Calculated properties

initially bare Ag(111), after adsorbing 6.9 Br per nm², reaction 1/2 Br2(g) → Br(surface), 0.86 nm² cell / RPBE//r2SCAN+rVV10 (remark: r2SCAN+rVV10 missed its lab check; a rebuilt layer, which a real surface needn't reach) / ΔEr averaged over coverage from 0 to this value -0.90 eV / average reaction energy from 4.6 per nm² to this coverage -0.37 eV
H-terminated 4H-SiC(000-1) (one H per top C atom) after adsorption of 8.1 H per nm², reaction 1/2 H2(g) → H(surface), surface area of 0.98 nm² per cell / RPBE//r2SCAN+rVV10 (remark: r2SCAN+rVV10 missed its lab check on metals; a rebuilt layer, which a real surface needn't reach; on the hexagonally stacked one of this polytype's two terraces) / ΔEr averaged over coverage from 0 to this value 0.23 eV / average reaction energy from 6.1 per nm² to this coverage 0.37 eV